{"compound": "film of tetragonal LiOH(001) on orthorhombic SrCO3(101)", "method": "r2SCAN+rVV10", "ideal work of separation (W_sep) [J/m2]": 0.430, "closest atomic contact across the interface [Å]": 1.72, "interfacial dipole energy [eV]": -0.796}